When the recoil ejection of HfF2 from the surface of a-HfO2 with OH at 6.7 per nm², then fluorine-substituted (F for OH, 3.3 per nm²) (kick along the outward normal to the group HfF2 as a whole with ligands that it shared with its neighbours, which has 4 Hf-O and 1 F-Hf bonds to the surface and whose Hf lies 1.91 Å below the highest atom, 1.19 nm² cell at 0 K) is calculated with r²SCAN molecular dynamics (remark: not checked against measurements; a learned potential made the glass), the outward kinetic energy left to the HfF2(OH)2 once it has escaped (estimated after a recoil of 14.66 eV) is 0.76 eV, the outward kinetic energy left to the HfF2(OH)2 once it has escaped (estimated after a recoil of 16.08 eV) is 1.94 eV and the outward kinetic energy left to the HfF2(OH)2 once it has escaped (estimated after a recoil of 23.78 eV) is 8.29 eV.